RPA@r2SCAN predicts that cubic Ti3Sn (space group Pm-3m) has a formation energy from the elements of -0.32 eV/atom.